DFT results

Crystal & Symmetry & Theory & Remark & Heat of formation [eV per atom] & lab value \\
\hline
BaCaZr2O6 & P4/mmm & r²SCAN+D3(BJ) & - & -3.54 & - \\
Ni2PI & Cm & PBE & - & -0.21 & - \\
GeSb & F-43m & r2SCAN & doubtful: it includes the strain energy of another functional's geometry & 0.36 & - \\
LuInGa2O6 & R3 & MACE-MPA-0 (machine-learned potential) & - & -2.32 & - \\
WMoSe3Te & P3m1 & rSCAN & doubtful: it includes the strain energy of another functional's geometry & -0.53 & - \\
rock-salt LaSe & Fm-3m & rSCAN & doubtful: it includes the strain energy of another functional's geometry & -2.23 & formation enthalpy = -405 kJ/mol (cubic, 298 K) \\
RbGdW2O8 & C2/c & PBE+U & - & -2.67 & - \\
MgZrTa2O8 & P2 & MACE-MPA-0 (machine-learned potential) & - & -3.16 & - \\
Ba2MnHgS4 & P4/mmm & revPBE & doubtful: it includes the strain energy of another functional's geometry & -1.28 & - \\
MnCu2 & Pnma & PBE & - & 0.10 & - \\
Ta2CrMoP4 & Pm & PBE & doubtful & -0.65 & - \\
ScInN2 & R-3m & PET-OMat-S (machine-learned potential) & - & -0.84 & - \\